melt-quenched amorphous In₀.₇₂Zn₀.₁₉W₀.₀₉O₁.₅₄ by r²SCAN (remark: a learned potential made the glass) → static dielectric constant 16.6
melt-quenched amorphous Ga₀.₃₇Sn₀.₃₃Zn₀.₃O₁.₅₁ by r2SCAN+rVV10 (remark: a learned potential made the glass) → density 5.964 g/cm³, Young's modulus 120 GPa, mean coordination of the cations 4.98, mean bond length 1.988 Å, formation energy -1.81 eV/atom